[DFT (r2SCAN)] Sn4Co8Y3 in P63mc (remark: metallic, and in good metals electrons carry most of the heat): bulk over shear modulus = 2.30, longitudinal sound speed = 4.73 km/s, transverse sound speed = 2.48 km/s, mean sound speed = 2.77 km/s, Debye temperature = 321 K, minimum lattice thermal conductivity = 0.81 W/(m K)
[DFT (r2SCAN)] Ce2NiS4 in P21/m: nearest neighbours (Ni–S) = 2.16 Å, nearest neighbours (Ce–S) = 2.79 Å
[DFT (r2SCAN)] Bi4O9B2 in P21/c: bulk modulus = 75 GPa
[r2SCAN+rVV10] MgKSb in P4/nmm: mean Bader basin volume (K) = 24.2 Å³, mean Bader basin volume (Mg) = 7.8 Å³, mean Bader basin volume (Sb) = 62.2 Å³
[r2SCAN+rVV10] C11H9N5OS in P-1: electron density of states mass = 9.0 m_e, effective density of conduction states at 300 K = 6.7e+20 per cm³, distance to the next conduction band = 0.01 eV, hole mass = 7.0 m_e, hole density of states mass = 10 m_e, effective density of valence states at 300 K = 7.9e+20 per cm³
[DFT (r2SCAN)] TiVIr2 in Cmcm: plasma frequency = 2.84 eV, rms Fermi velocity = 2.86 ×10⁵ m/s, resistivity times mean free path = 19.4 ×10⁻¹⁶ Ω m², lowest plasma frequency = 2.66 eV, highest plasma frequency = 3.04 eV, resistivity times mean free path along best axis = 17.3 ×10⁻¹⁶ Ω m²
[DFT (r2SCAN)] GaCuRhHf in F-43m: states at the Fermi level per eV per atom of its element (Hf 5d) = 0.89, states at the Fermi level per eV per atom of its element (Rh 4d) = 0.45, states at the Fermi level per eV per atom of its element (Cu 3d) = 0.22, states at the Fermi level per eV per atom of its element (Ga 4s) = 0.029, states at the Fermi level per eV per atom of its element (Ga 4p) = 0.41
[r2SCAN+rVV10] Re2Hg5O10 in P21/c: hole mass (along [10−1]) = 2.6 m_e, hole mass (at 11° from [101]) = 3.4 m_e, hole mass (along b) = 3.4 m_e
[r2SCAN+rVV10] C15H16N2O in Cc: nearest neighbours (H–N) = 1.02 Å, nearest neighbours (C–H) = 1.08 Å, nearest neighbours (C–O) = 1.23 Å, nearest neighbours (C–N) = 1.34 Å, nearest neighbours (C–C) = 1.37 Å
[DFT (r2SCAN)] In4IrEu in Cmcm: log moment slope with log volume = 0.03, hydrostatic bulk modulus = 68.2 GPa
[DFT (r2SCAN)] In3PtIr2Y3 in P-62m: formation energy = -0.90 eV/atom
[r2SCAN+rVV10] NpRb2S3 in C2/m: formation energy = -1.73 eV/atom
[r2SCAN+rVV10] K2SeS3 in P21/c: energy above hull = 50 meV/atom, cohesive energy = 3.07 eV/atom, density = 2.29 g/cm³
[DFT (r2SCAN)] PdCu2GeS4 in I-42m: wavelength (dip in reflectance) = 670 nm, reflectance (dip in reflectance) = 12 %
[DFT (r2SCAN)] Co4PrB in P6/mmm: shear modulus = 70.0 GPa, Young's modulus = 182 GPa, Poisson ratio = 0.30, density = 8.31 g/cm³, hydrostatic bulk modulus = 153 GPa, universal anisotropy index = 0.09
[r2SCAN+rVV10] Pt2MnSe6 in C2/m: net magnetic moment = 0.00 μB/atom